Calculated properties

PET-OMat-S (machine-learned potential) run on NaGaBi (C2/m, #12) finished: formation energy = -0.2 eV/atom
DFT-LDA run on Mn₂GeSe₄ (I4̄2m, #121) finished: electron effective mass = 0.87 m_e
rVV10 run on C₁₂H₁₁Cl₃CoN₆ (P1̄, #2), 1 GPa finished: magnetic moment = 0.1 μB/atom
r2SCAN meta-GGA run on AgCuSe (P63/mmc) finished: reflectance at 589 nm = 39.58 %, refractive index at 589 nm = 3.960, extinction coefficient at 589 nm = 1.270, refractive index at 193 nm = 1.820, extinction coefficient at 193 nm = 2.128